Simulation summary

Formula, Symmetry, Theory, Crystallographic density Dx [g cm⁻³], Energy relative to competing phases [meV per atom], Cohesive energy (E_coh) [eV atom⁻¹], Total DOS at the Fermi energy [per eV per atom]
SnCa, P4/mmm, r2SCAN meta-GGA, 4.76, 63, 3.36, 0.30